{"compound": "structurally rearranged amorphous SiO2 carrying free OH groups after adsorbing 5.5 HCl molecules per square nanometer", "system": "1.45 nm² cell", "method": "r2SCAN+rVV10", "remark": "a rebuilt layer, which a real surface needn't reach; from a provisional projection; one patch of a glass that a learned potential made", "mean ICOHP of the intact O–Si back bonds before modification, for surface O bonded to 1 H of the added atoms [eV]": -8.92, "bond-averaged ICOHP for intact back bonds from surface O with 1 added H to neighboring Si, after modification [eV]": -8.91}
{"compound": "4H-SiC(0001), with one H on each top Si atom, after adsorbing 6.1 H per nm²", "system": "0.98 nm² cell", "method": "r2SCAN+rVV10", "remark": "a rebuilt layer, which a real surface needn't reach; from a provisional projection; on the hexagonally stacked one of this polytype's two terraces", "mean ICOHP of the intact C–Si back bonds before modification, for surface C bonded to 1 H of the added atoms [eV]": -7.08, "bond-averaged ICOHP for intact back bonds from surface C with 1 added H to neighboring Si, after modification [eV]": -7.29}